Computed values

A germanium dopant on an indium site next to a nitrogen dopant on an oxygen site (Ge_In–N_O) in bixbyite indium sesquioxide (charge +3, spin 1/2, on the In site with 6 O at a mean 2.19 Å, about C1 symmetry, nucleus: In with 6 O at 2.11 to 2.33 Å, 3.19 Å from the atom with the most spin) was studied in HSE06, where its quadrupole coupling eQVzz/h of ¹¹⁵In equals 234 MHz, its field-gradient asymmetry η equals 0.26, its net spin on the atom (in its Voronoi cell) equals 0.006 electrons, its net s spin on the atom (in its PAW sphere) equals 0.001 electrons, its net p spin on the atom (in its PAW sphere) equals 0.004 electrons and its net d spin on the atom (in its PAW sphere) equals 0.003 electrons.
A vacancy of Ga next to interstitial H in InGaZnO4 in P2/m (Ga and Zn ordered in rows, charge -1, spin 1/2, about C1 symmetry, nucleus: In with 6 O at 2.12 to 2.26 Å, 4.76 Å from the atom with the most spin) was studied in DD-PBE0 on HSE06 geometries (remark: this charge is never the stable one), where its quadrupole coupling eQVzz/h of ¹¹⁵In equals 185 MHz and its net spin on the atom (in its Voronoi cell) equals 0.000 electrons.